When monoclinic Bi1 S6 Sc1 Y2 [C2/m, #12] is calculated with SevenNet-0 (machine-learned potential), the compression modulus is 63 GPa. When HfTaSe4 [P-3m1] (on the lattice of TaPtSe4) is calculated with HSE06+D3(BJ), the calculated bandgap is 0.00 eV. We ran r2SCAN on BaSrCd4O6 [C2/m] (remark: doubtful: it includes the strain energy of another functional's geometry) and found that its E_f is -1.75 eV/atom. We ran PBEsol+DMFT on hexagonal Ba1 Mo1 Se3 [P6₃/mmc, #194] and found that its largest long-lived d-shell local moment in the paramagnetic state is 1.300 μB, its largest instantaneous d-shell magnetic moment is 2.117 μB and its quasiparticle mass enhancement is 2.805. When triclinic Cd1 Mn1 Nb1 O6 Zn1 [P1, #1] (AFM, alternating (010) planes) is calculated with HSE06 (remark: doubtful: it includes the strain energy of another functional's geometry), the E − E_FM (FM-initialized reference) is -5.41 meV per Mn atom. When monoclinic Au3 Co3 Sn2 [Pm, #6] is calculated with PBEsol, the mean atomic volume is 15.6 Å³ per atom. When hexagonal Co2 Hf3 Li3 [P-62m, #189] is calculated with r2SCAN, the average DOS within approximately ±0.2 eV of the Fermi level is 0.749 states/eV per atom. We ran PBEsol on monoclinic Fe9 Ge1 [C2/m, #12] (uniaxially strained by +0.8% along [001]) and found that its mean atomic volume is 11.2 Å³ per atom.